Q: What does r²SCAN give for SrRu2 (Fd-3m)?
A: The formation enthalpy is 0.3 eV per atom.

Q: What does r²SCAN give for GdZnSi (P-6m2)?
A: The formation enthalpy is -0.7 eV per atom.

Task: estimate the r2SCAN+rVV10 result for AuSn5As4 (I4/mmm).
Answer: formation enthalpy -0.1 eV per atom

Task: estimate the r²SCAN result for ilmenite NiTiO3 (R-3).
Answer: formation enthalpy -2.5 eV per atom
In experiments on NiTiO3 (R-3), the formation enthalpy is -287.35 kcal/mol, or -2.4921 eV/atom (298 K).

Task: estimate the r2SCAN+U result for CoPt3O6 (Cmmm).
Answer: formation enthalpy -0.9 eV per atom

Q: What does r²SCAN give for Ti2TaAlC2 (P63/mmc)?
A: The formation enthalpy is -0.8 eV per atom.

Task: estimate the r2SCAN+rVV10 result for Sc2MgO (P63/mmc).
Answer: formation enthalpy -1.6 eV per atom

Q: What does r2SCANh give for Li3Ba2NbN4 (C2/c)?
A: The formation enthalpy is -1.0 eV per atom.

Task: estimate the r2SCAN+U result for LaCrTeO6 (P-31c).
Answer: formation enthalpy -2.4 eV per atom

Task: estimate the HSE result for AgMg2AlS4 (I-42m).
Answer: formation enthalpy -1.2 eV per atom

Q: What does GGA-PBEsol give for hexagonal WSi2 (P6222)?
A: The formation enthalpy is -0.4 eV per atom.
In the lab, WSi2 (I4/mmm) shows a formation enthalpy of -0.325 eV/atom (298 K).

Q: What does r2SCAN+rVV10 give for ZnScGaO4 (R3m)?
A: The formation enthalpy is -2.6 eV per atom.